Simulation summary

r2SCAN+rVV10 predicts that the band of the bend of SiH bonded to Ge and two Si (2 modes per cell) at the reacting site after the step H* + H* → H2(g) (at two bonded surface atoms (Ge-H and Ge-H)) on H-terminated Si(110) (cell area 1.3 nm²) (remark: not checked against measurements; this method's intensities are noisy on Si and Ge, and weak ones by twofold or more; the product may have lower forms) has an IR intensity per cell with the field normal to the surface of 1.2 km/mol.

r2SCAN+rVV10 predicts that the band of the rock of CH3 bonded to N (mixed with the antisymmetric deformation of CH3 bonded to N; the highest in wavenumber of 3 such; 3 modes per cell) at the reacting site after the step O-H* + Hf(NMe2)4 → O-Hf(NMe2)3* + HNMe2 on Ge(100)-(2×1) surface made up of H–Ge–Ge–OH dimers with all OH groups on one side of the row (cell area 1.3 nm²) (remark: not checked against measurements; this method's intensities are noisy on Si and Ge, and weak ones by twofold or more; the product may have lower forms) has an IR intensity per cell with the field normal to the surface of 19 km/mol.

r2SCAN+rVV10 predicts that the band of the umbrella of CH3 bonded to Si (mixed with the rock of CH3 bonded to N; 2 modes per cell) at the reacting site before the step O-H* + O-SiMe2(NMe2)* → (O)2SiMe2* + HNMe2 (earlier: SiMe2(NMe2)2 binds at O-H and loses NMe2 as HNMe2) on amorphous SiO2 with a surface OH density of 4.1 nm⁻² (cell area 1.5 nm²) (remark: not checked against measurements; one small patch, and a learned potential made the glass) has an IR intensity per cell with the field normal to the surface of 27 km/mol.

r2SCAN+rVV10 gives the band of the O-H stretch of hydrogen-bonded OH bonded to two Hf (the 2nd highest in wavenumber of 3 such; one mode per cell) at the reacting site after the step (O)2HfCl2* + H2O → (O)2HfCl(OH)* + HCl (earlier: HfCl4 binds at O-H and loses Cl as HCl, then the grafted group loses Cl as HCl to another O-H) on OH-covered monoclinic HfO2(-111) (2.3 terminal OH nm⁻², 2.3 bridging OH nm⁻²) (cell area 1.3 nm²) (remark: not checked against measurements; the product may have lower forms) an IR intensity per cell with the field normal to the surface of 28 km/mol.

rev-vdW-DF2 gives the band of the in-plane vibration of H bonded to three Mo (mixed with the up-and-down vibration of H bonded to three Mo; the higher in wavenumber of 2 such; one mode per cell) at the reacting site before the step Br* + H* → HBr (earlier: HBr dissociates at a bond to H) on bare Mo(110) surface (cell area 1.1 nm²) (remark: not checked against measurements) an IR intensity per cell with the field normal to the surface of 0.4 km/mol.

r2SCAN+rVV10 predicts that the band of the N-H stretch of NH bonded to Al and Mo (one mode per cell) at the reacting site after the step N-H* + MoO2Cl2 → N-MoO2Cl* + HCl on AlN(10-10) slab with a single H adsorbed on every top-layer N and a single NH2 on every top-layer Al (cell area 0.9 nm²) (remark: not checked against measurements; the product may have lower forms) has an IR intensity per cell with the field normal to the surface of 0.0 km/mol.

r2SCAN+rVV10 predicts that the band of the bend of CH bonded to two C and Hf (the 5th highest in wavenumber of 8 such; 2 modes per cell) at the reacting site after the step O-H* + Hf(MeCp)2Me(OMe) → O-Hf(MeCp)2(OMe)* + CH4 on hydroxylated α-Al2O3(0001) surface with 15.3 bridging OH groups per nm² (cell area 1.4 nm²) (remark: not checked against measurements; the product may have lower forms) has an IR intensity per cell with the field normal to the surface of 1.8 km/mol.

r2SCAN+rVV10 predicts that the band of the wag of NH2 bonded to Si (mixed with the motion of the slab's own bonds; Si-N stretch of NH2 bonded to Si; 6 modes per cell) on (10-10) surface of β-Si3N4 bearing 4.5 NH2 and 4.5 NH per square nanometer (cell area 1.3 nm²) (remark: not checked against measurements; less sure, as it couples to atoms that were held) has an IR intensity per cell with the field normal to the surface of 180 km/mol.

r2SCAN+rVV10 predicts that the band of the Ga-F stretch of F bonded to Ga (6 modes per cell) on GaN(10-10), with one F on each top Ga and one H on each top N (cell area 1.0 nm²) (remark: not checked against measurements) has an IR intensity per cell with the field normal to the surface of 130 km/mol.

DFT-PBEsol gives the band of the S-H stretch of SH bonded to Zn (the lower in wavenumber of 2 such; one mode per cell) on H2S-covered zinc-blende ZnS(110) (one molecule per topmost Zn, degree of dissociation into SH and H equal to 1/3) (cell area 1.2 nm²) (remark: not checked against measurements) an IR intensity per cell with the field normal to the surface of 8.6 km/mol.

DFT-PBEsol predicts that the band of the bend of CH bonded to two C and Ru (mixed with the C-C stretch of CH bonded to two C and Ru; the highest in wavenumber of 7 such; one mode per cell) at the reacting site after the step aniline → NHPh* + H* (aniline dissociates at a bond to H) on bare Ru(0001) surface (cell area 1.0 nm²) (remark: not checked against measurements; the product may have lower forms) has an IR intensity per cell with the field normal to the surface of 0.2 km/mol.